crystal & space group & case & method & remark & result \\
\hline
amorphous InGaZnO$_{4}$ surface with OH at an areal density of 6.9 nm⁻² & - & surface O atom (bonded to H and Ga, and to Ta of the adsorbate; donating an H bond to O; 0.5 Å below the adsorbate-free surface's top heavy atom) beside intact adsorbed Ta(NMe2)5, θ = 0.86 nm⁻² & HSE06 ΔSCF on r2SCAN+rVV10 geometries & its lab check passed, but had no case like this; one small patch, and a learned potential made the glass; the surface is metastable, as it has a lower form; at best metastable, as a reacted form is lower & core-level O 1s binding energy (from the vacuum level of the adsorbate-free surface, calibrated to one measured line) 536.25 eV; core-level O 1s binding-energy shift (relative to the substrate's own line) 1.71 eV \\
the reaction NH3* → NH2* + H* on Mo(110) precovered with 7.1 CO per nm² & - & 1.12 nm² cell & r2SCAN+rVV10//rev-vdW-DF2 & not checked against measurements & reaction energy (each species adsorbed separately) -0.40 eV \\
HN(CH3)2 adsorbed on Si-terminated TaSi2(10-12) & - & - & r2SCAN+rVV10//rev-vdW-DF2 & the same calculation in rev-vdW-DF2 missed its lab check & adsorption energy (negative if bound) -1.30 eV; formation energy (against CH4(g), NH3(g) and H2(g)) 0.81 eV \\
3C-SiC & F$\bar{4}$3m, No. 216 & substitutional Cu on the Si site, under the most favourable growth conditions for the dopant, Δμ_Cu = 0 eV and Δμ_Si = -0.59 eV relative to the elemental phases & r2SCAN with HSE06 band edges & an unsure finite-size correction; not checked against measurements & formation energy with Fermi level at valence band top (charge -3) 11.32 eV \\
cubic GaSb & - & interstitial Ta atom & r2SCAN+rVV10 with HSE06 band edges & an unsure finite-size correction; a lower state may be missing & zero phonon line (hole capture at charge +1) 0.44 eV; relaxation energy (hole capture at charge +1) 0.17 eV; mean phonon energy (hole capture at charge +1) 17 meV; lower bound on the Huang Rhys factor (hole capture at charge +1) 10.3; classical barrier to nonradiative capture (hole capture at charge +1) 0.10 eV; emission width at 300 K (hole capture at charge +1) 0.23 eV \\
the gas-phase ion-pair formation e⁻ + Ni(EtCp)F → NiF⁻ + EtCp⁺ + e⁻ & - & - & ωB97M-V//ωB97X-D3(BJ) & not checked against measurements; a ground state's spin is unsure; an electronic state is unsure & thermochemical threshold energy at 0 K 10.00 eV \\
gas-phase dissociative ionization e⁻ + BMe2(OMe) → BMe2 + OCH3⁺ (rearranged) + 2 e⁻ & - & - & CCSD(T)//ωB97X-D3(BJ) & not checked against measurements & thermochemical threshold energy at 0 K 13.04 eV \\
delafossite CoPtO$_{2}$ & - & after r2SCAN structural relaxation & r2SCAN + Boltzmann transport with a constant mean free path & this method missed its lab check; the mean Hall coefficient's sign depends on the scattering that is assumed; may not be converged; so anisotropic that a polycrystal's value can lie far from the mean; numerically unsure, as it hardly conducts in one direction & ordinary weak-field Hall coefficient at 295 K (negative if electron-like) (field along a) -1.65 ×10⁻¹⁰ m³/C; ordinary weak-field Hall coefficient at 295 K (negative if electron-like) (field along c) -1.74 ×10⁻¹⁰ m³/C; ordinary weak-field Hall coefficient at 295 K (negative if electron-like) (averaged over directions) -1.68 ×10⁻¹⁰ m³/C \\
amorphous In-Ga-Zn-O (In:Ga:Zn = 1:3:2) & - & O atom (bonded to 3 Ga; 3.58 Å from the defect) at interstitial H (charge -1; as a hydroxyl; nearest metals Ga at 2.3 Å, Zn at 2.5 Å, Ga at 2.8 Å, Zn at 2.8 Å and Ga at 2.9 Å) & r2SCAN meta-GGA & not checked against measurements; a learned potential made the glass; metals trap two of the electrons, and in HSE06 such forms are almost never as stable as charge +1; without the cell's charged background, about 0.2 eV higher per unit of positive charge; with the core hole its sign may differ & initial-state O 1s binding-energy shift (relative to its element's mean in the defect-free film) -0.28 eV; initial-state O 1s binding-energy shift (relative to the same atom without the defect) -0.03 eV \\
gaseous SiCl3(NMe2)⁻ & - & doublet, anion of: trichloro(dimethylamino)silane & ωB97X-D3(BJ) & - & Hirshfeld charge on the Si atom 0.20 e; least positive Hirshfeld charge on one Cl atom -0.34 e; most positive Hirshfeld charge on one Cl atom -0.23 e; Hirshfeld charge on the dimethylamido ligand -0.28 e; Hirshfeld spin population on the Si atom 0.53; lowest Hirshfeld spin population on one Cl atom 0.05 \\
SnO$_{2}$ (P42/mnm) doped on the Sn site at an atomic ratio Mo/(Mo+Sn) of 4.17% (1.1×10²¹ cm⁻³) & - & without spin-orbit coupling, periodic arrangement of neutral dopant atoms, undoped bulk r2SCAN cell dimensions & LAK on r2SCAN geometries & not checked against measurements; one dopant per cell can't show mixed charge states & number of free carriers per dopant in the host's bands 0.00 \\
single gas-phase pair of neutral Ti and Tc atoms & - & unrestricted formalism, lowest electronic state obtained & scalar-relativistic r2SCAN & - & expectation value of S² (0.25 Å apart) 0.77; expectation value of S² (0.3 Å apart) 0.77; expectation value of S² (0.35 Å apart) 3.77; expectation value of S² (0.4 Å apart) 3.76; expectation value of S² (0.45 Å apart) 0.76; expectation value of S² (0.5 Å apart) 0.75 \\
the first intermediate in the aqueous cleavage of the Si-C bond of Si(OH)3-C≡CH (a cluster model of a low-k film, as made or after a plasma) by HF2⁻ & - & 3 further explicit waters, etchant at 1 mol/L, associative path; at this point: adduct & B3LYP-D4/C-PCM & - & Si-C distance (bond to the leaving group) 1.857 Å; Si-F distance (new bond) 1.749 Å; angle between the new bond and the bond to the leaving group 89 degrees \\
ZrB$_{2}$ & P6/mmm, No. 191 & Al solute, Δμ$_{i}$ ≤ 0 and vacancy E$_{f}$ ≥ 0 as the only bounds on the rich limits, no limits from other compounds & r2SCAN meta-GGA & this method missed its lab check; may not be converged with the cell's size; this route is in doubt & equilibrium activation energy of diffusion by Zr vacancies, from its most stable site (Zr-rich) 11.93 eV; equilibrium activation energy of diffusion by Zr vacancies, from its most stable site (B-rich) 6.88 eV \\
gas-phase dissociation Zn(dmae)2⁺ (rearranged) → Zn(dmae)⁺ + dmae & - & dmae: 2-dimethylaminoethoxo & ωB97M-V//ωB97X-D3(BJ) & not checked against measurements & dissociation energy at 0 K 3.42 eV \\
SiO2 on the polar faces of 4H-SiC & - & Si atom (bonded to 3 C at 1.84 to 1.86 Å; 2.1 Å from the defect's centre; 5.8 Å into the 4H-SiC from the interface at the Si face (0001) of 4H-SiC) at a C vacancy with 3 N in place of 3 Si beside it (charge +2; spin moment 1 μB; 3.7 Å into the 4H-SiC from the interface at the Si face (0001) of 4H-SiC) in a stack & r2SCAN ΔSCF on HSE06 geometries & atoms' shifts narrowly missed their lab check; one small model of the interface; the mean of any spin-split line; includes a wider rearrangement of the stack; atoms move off their sites; the frozen core made Si's shifts 12% too large in test molecules & core-level Si 2p binding-energy shift (relative to the mean line inside the 4H-SiC without the defect) 0.21 eV \\
elementary step COOH* → CO$_{2}$* + H* at the Ni/Si-terminated (111) surface of NiSi & - & - & RPBE//rev-vdW-DF2 & - & activation barrier from the adsorbed reactant 0.77 eV \\
the reaction CH2NCH* → CHNCH* + H* on Si-terminated tetragonal MoSi2(112) & - & - & harmonic transition-state theory on r2SCAN+rVV10//rev-vdW-DF2 & the same calculation in rev-vdW-DF2 missed its lab check on barriers; the surface itself rearranges; the barrier may be too low, as DFT didn't follow the whole path & log10 of the forward rate constant in s⁻¹ (200 °C) 0.0; log10 of the forward rate constant in s⁻¹ (300 °C) 2.3; log10 of the forward rate constant in s⁻¹ (400 °C) 3.9; log10 of the backward rate constant in s⁻¹ (300 °C, per site at unit coverages) 3.9 \\
amorphous In-Ga-O with In:Ga = 3:1 & - & In atom (neighbours O at 2.05, 2.13, 2.13, 2.22 and 2.29 Å; nearest metal Ga at 3.27 Å; 2.25 Å from the defect) at an O vacancy (charge +1; the missing O was bonded to 4 In; nearest metals In at 2.2 Å, In at 2.3 Å, In at 2.3 Å, In at 2.4 Å and In at 3.6 Å) & r2SCAN meta-GGA & not checked against measurements; a learned potential made the glass; it may ionize in a larger cell; this method's Ga and In couplings were 30 to 70% too small in two measured radicals; the isotropic part lacks core polarization; this form is never the stable one in HSE06 & isotropic ¹¹⁵In hyperfine coupling 548 MHz; principal ¹¹⁵In hyperfine value (smallest in size) 528 MHz; principal ¹¹⁵In hyperfine value (middle in size) 531 MHz; principal ¹¹⁵In hyperfine value (largest in size) 585 MHz \\
Hf$_{0.5}$Zr$_{0.5}$O$_{2}$ in the tetragonal P42/nmc structure with Ni replacing 9.38% of the cations, charge-balanced by vacancies on 4.69% of the O sites & - & fully relaxed, single Zr$_{15}$Hf$_{14}$Ni$_{3}$O$_{61}$ SQS & GGA-PBEsol & not checked against measurements; the tetragonal cell is distorted, and is tetragonal only on average & shortest edge of the pseudocubic cell 5.044 Å; middle edge of the pseudocubic cell 5.047 Å; longest edge of the pseudocubic cell 5.114 Å \\
zinc blende GaN with Ca on 16.7% of the cation sites and Zr on 16.7% of the cation sites & - & stress-free, one quasi-random Ga32Ca8Zr8N48 cell & r2SCAN+rVV10 & not checked against measurements; sensitive to the k-mesh or electronic state & energy relative to the wurtzite phase 49.3 meV per formula unit \\
the aqueous cleavage of the B-O bond of B(OH)F-OSi(OH)3 (a cluster model of borosilicate glass) by water & - & 3 further explicit waters, in pure water, associative path & PBE0-D3(BJ)/SMD//B3LYP-D4 & this method missed its lab check; in ωB97M-V/SMD it lies below a neighboring minimum, so is no barrier from that side & Gibbs energy of the second transition state relative to the separated reactants (H transfer, 25 °C) -1.0 kJ/mol; Gibbs energy of the third transition state relative to the separated reactants (H transfer, 25 °C) 14.0 kJ/mol \\
gaseous tris(ethylcyclopentadienyl)yttrium (Y(EtCp)3) & - & C atom (bonded to 3 C and Y; one of 3 alike), free molecule & r2SCAN ΔSCF on r2SCAN+rVV10 geometries & its lab check passed, but lacked some of these elements & core-level C 1s binding energy (from the vacuum level, calibrated to one measured line) 289.53 eV; core-level C 1s binding-energy shift (relative to C bonded to 4 H in gaseous CH4) -1.31 eV; initial-state part of the C 1s shift (relative to C bonded to 4 H in gaseous CH4) 0.59 eV; final-state (screening) part of the C 1s shift (relative to C bonded to 4 H in gaseous CH4) -1.90 eV \\
Zn(C$_{2}$H$_{5}$)F* → ZnF* + C$_{2}$H$_{5}$* on Rh(111) & - & - & rev-vdW-DF2 & the saddle is mainly another motion than the bond's breaking & Zn-C distance in the transition state (breaking bond) 2.03 Å; magnitude of the transition state's imaginary frequency (rigid slab) 59 cm-1; net Bader charge on the adsorbate in the transition state -0.05 e; zero-point correction to the forward barrier -0.02 eV \\